At the isotropic Eliashberg theory in PBEsol level, As2 Sn3 Te1 [P-3m1] shows a superconducting temperature by isotropic Eliashberg theory of 3.8 K.
According to r²SCAN, the (11-20) surface of KBiO3 [R-3c] has a surface energy of 0.92 J/m².
At the r²SCAN level, Ge1 O4 Si1 [C2221] shows a volume of 14.4 Å³ per atom.
At the HSE level, Ba3GeO4 [Pmn21] shows a calculated band gap of 3.54 eV.